Calculations on the reaction AlMe2(OiPr) → C5H12AlO* + H* (by C-H scission; AlMe2(OiPr) = isopropoxodimethylaluminium) at a full inhibitor layer of acetic acid (bound by AcOH → C2H3O2* + ½ H2; 6.7 per nm²), less one molecule per cell, on clean copper (111) surface (1.48 nm² cell) with r2SCAN+rVV10 (remark: the inhibitors move aside, over an unknown barrier) yield a d(C–H) of the reacting pair at the TS of 1.91 angstrom, a d(H–Cu) of the reacting pair at the TS of 1.64 angstrom and a d(C–Cu) of the reacting pair at the TS of 2.05 angstrom. Calculations on the reaction HfCp(NMe2)3 → C11H22HfN3* + H* (by C-H scission; HfCp(NMe2)3 = (cyclopentadienyl)tris(dimethylamido)hafnium) at a full inhibitor layer of methanesulfonic acid (bound by MeSO3H → CH3SO3* + ½ H2; 5.7 per nm²) on bare Ru(0001) (1.57 nm² cell) with r2SCAN+rVV10 (remark: an inhibitor lifts off the surface, over an unknown barrier; includes a rearrangement of the surface; the inhibitors move aside, over an unknown barrier) yield a d(C–H) of the reacting pair at the TS of 1.40 angstrom, a d(H–Ru) of the reacting pair at the TS of 1.95 angstrom and a d(C–Ru) of the reacting pair at the TS of 3.24 angstrom.